Simulation summary

Task: estimate the PBEsol result for orthorhombic disilicon dinitride oxide (space group Cmc2_1) (+1% strain applied along the [001] axis).
Answer: harmonic average of the effective mass of holes over crystal directions 2.298 m₀, total energy per atom referenced to zero strain 1.033 meV atom⁻¹ and longitudinal stress in uniaxial tension (+) or compression (−) 2.984 GPa

Task: estimate the PBEsol result for orthorhombic Sr2HfTiO6 (space group Amm2) (-2.4% (010) biaxial strain).
Answer: harmonic average of the effective mass of holes over crystal directions 1.221 m₀ and mean in-plane stress (negative in compression) -8.450 GPa

Q: What does r2SCAN give for trigonal SnTiS4 (space group P3m1)?
A: The harmonic average of the effective mass of holes over crystal directions is 0.283 m₀.

Q: What does PBE give for diamond (carbon)?
A: The harmonic average of the effective mass of holes over crystal directions is 0.346 m₀.
Experiment gives C (Fd-3m) a hole mass of 0.75 m_e (diamond, Hall effective mass).

Task: estimate the PBEsol result for 15R-SiC (space group R3m) (+1.5% biaxial strain in the (0001) plane).
Answer: harmonic average of the effective mass of holes over crystal directions 0.505 m₀
Experimentally, unstrained SiC (phase not stated) has a hole mass of 1 m_e.

Task: estimate the PBE+D3(BJ) result for TiPtS4 (space group P2/m) (remark: doubtful: the gap is so narrow that the bands may be inverted).
Answer: harmonic average of the effective mass of holes over crystal directions 0.428 m₀

Task: estimate the PBEsol result for cubic Hf4CoIr3Sb4 (space group P-43m) (+1.5% strain applied along the [111] axis).
Answer: harmonic average of the effective mass of holes over crystal directions 0.339 m₀, total energy per atom referenced to zero strain 2.780 meV atom⁻¹ and longitudinal stress in uniaxial tension (+) or compression (−) 3.015 GPa

Q: What does PBEsol give for a sheet of Bi5SbSeTe8 (+1% biaxial strain in its plane)?
A: The harmonic average of the effective mass of holes over crystal directions is 0.594 m₀, the total energy per atom referenced to zero strain is 1.392 meV atom⁻¹ and the mean normal membrane stress (tension positive) is 0.704 N/m.

Q: What does r2SCAN give for monoclinic ZnCdIn4Se8 (space group C2) (+1% [001] uniaxial strain, lateral dimensions fixed)?
A: The harmonic average of the effective mass of holes over crystal directions is 0.359 m₀, the total energy per atom referenced to zero strain is 0.447 meV atom⁻¹ and the longitudinal stress in uniaxial tension (+) or compression (−) is 0.605 GPa.

Task: estimate the r2SCAN result for monoclinic LuTa3O9 (space group P2_1/m) (-0.75% (100) biaxial strain) (remark: doubtful).
Answer: harmonic average of the effective mass of holes over crystal directions 1.189 m₀

Q: What does r2SCAN give for rhombohedral PbSiCSe (space group R3m) (P = 2 GPa) (remark: doubtful)?
A: The harmonic average of the effective mass of holes over crystal directions is 0.820 m₀.

Q: What does PBEsol give for rhombohedral GaScO3 (space group R3m)?
A: The harmonic average of the effective mass of holes over crystal directions is 0.647 m₀.